Calculated properties

At the r²SCAN level, monoclinic NaTlN in C2/m shows a density of states at the Fermi level of 0.32 per eV per atom.
According to r²SCAN, monoclinic BiRh$_3$Te$_5$ in P2/m has a density of states at the Fermi level of 0.55 per eV per atom.